First-principles data

| crystal | space group | case | functional | result |
|---|---|---|---|---|
| cubic ordered GaAs₀.₂₅P₀.₇₅ | No. 215 | temperature: 300 | Boltzmann equation in PBEsol | mean lattice thermal conductivity at 300 K by the Boltzmann equation in PBEsol 43.75 W/(m K); lattice thermal conductivity in its worst direction at 300 K by the Boltzmann equation in PBEsol 43.75 W/(m K); ratio of the best direction's lattice thermal conductivity to the worst's at 300 K by the Boltzmann equation in PBEsol 1.00; mean width of the phonons, as a share of their frequency, at 300 K by the Boltzmann equation in PBEsol 0.50 %; share of the lattice thermal conductivity that is tunnelling between modes at 300 K by the Boltzmann equation in PBEsol 0.45 % |
| orthorhombic RbZnI₃ | No. 36 | - | r2SCAN+rVV10 | shear modulus 6 GPa; Young's modulus 14 GPa |
| rhombohedral MgIn₂N₂ | No. 166 | - | r²SCAN | bulk modulus 115 GPa |
| LaY2Ge4 | Immm | - | GGA-PBEsol | resistivity at 300 K of a square wire 8 nm wide 43.8 μΩ cm |
| hexagonal Y₅Ge₃ | No. 193 | - | r²SCAN | bulk modulus 74 GPa |
| rhombohedral Fe₆Co | No. 166 | (10-17) surface plane | r²SCAN | work function 4.89 eV |
| monoclinic RbAgPS₃ | No. 14 | (001) surface plane | r²SCAN | surface energy 0.17 J/m² |
| orthorhombic YVB₄ | No. 55 | (110) surface plane | r²SCAN | work function 3.65 eV |
| orthorhombic Hf₂ZrN₄ | No. 62 | - | HSE06 | calculated least direct gap 0.72 eV |
| orthorhombic RbHf₂Se₆ | No. 71 | (011) surface plane | r2SCAN+rVV10 | surface energy 0.33 J/m² |
| monoclinic NiVO₄ | No. 12 | - | r2SCAN+U | free path beyond which half of the heat is carried at 300 K by the Boltzmann equation in r2SCAN+U 50.4 nm; share of the heat-carrying phonons' scattering that is by four-phonon collisions at 300 K by the Boltzmann equation in r2SCAN+U 8.0 % |
| orthorhombic Mn₃Al₂B₂ | No. 65 | (151) surface plane | r²SCAN | surface energy 2.06 J/m² |